Computed values

Calculations on CsInS2 [R-3m] with LDA yield a hole mass (harmonic mean over directions) of 0.690 m_e.

Calculations on SrPtF6 [Fm-3m] (+4.5% (001) biaxial strain, out-of-plane dimension fixed) with LDA (remark: doubtful) yield a hole mass (harmonic mean over directions) of 7.518 m_e.

Calculations on Ga2B4N3As3 [Amm2] with rVV10 yield a hole mass (harmonic mean over directions) of 0.434 m_e.

Calculations on C18H16Cl2N4Pd [P-1] (pressure: 1 GPa) with r2SCAN+D3(BJ) (remark: doubtful) yield a hole mass (harmonic mean over directions) of 5.455 m_e.

With r2SCAN, we obtain for Rb2KAg3Bi2 [R-3m] a hole mass (harmonic mean over directions) of 0.840 m_e.

With PBEsol, we obtain for Cd3Mg3SSe5 [P3m1] a hole mass (harmonic mean over directions) of 0.389 m_e, a shear modulus (Hill average) of 14.91 GPa, a Young's modulus (Hill average) of 40.75 GPa, an elastic constant C11 of 72.58 GPa and an elastic constant C12 of 43.68 GPa.

Calculations on C6Al2Cl10N2S4 [P-1] (pressure: 1.5 GPa) with rVV10 yield a hole mass (harmonic mean over directions) of 2.861 m_e.

Calculations on ScGa2AlN4 [Pm] (+6.75% [100]/[010] shear strain) with LDA (remark: doubtful) yield a hole mass (harmonic mean over directions) of 0.760 m_e.

With AM05, we obtain for SrZrSbAsO8 [Cm] (remark: doubtful) a hole mass (harmonic mean over directions) of 4.380 m_e.

Calculations on LuInCl2Br4 [C2] with optB88-vdW yield a hole mass (harmonic mean over directions) of 1.359 m_e.

Calculations on C4H4GaI3N2 [P-1] (+1.6% biaxial strain in the (001) plane) with r2SCAN+D3(BJ) (remark: doubtful) yield a hole mass (harmonic mean over directions) of 2.143 m_e.

With PBEsol, we obtain for MgCd3S2TeSe [Pm] a hole mass (harmonic mean over directions) of 0.281 m_e.

Calculations on C8O4S2 [Pnnm] (using the C8O4Se2 cell parameters) with r2SCAN+D3(BJ) yield a hole mass (harmonic mean over directions) of 1.593 m_e.

With r2SCAN+D3(BJ), we obtain for C18H12N4 [P-1] (pressure: 2 GPa) a hole mass (harmonic mean over directions) of 0.540 m_e.

With PBEsol, we obtain for Na2LiCa6N3S3 [C2/m] a hole mass (harmonic mean over directions) of 0.543 m_e.

Calculations on potassium hexaiodotellurate(IV) [R-3] with TASK yield a hole mass (harmonic mean over directions) of 1.834 m_e.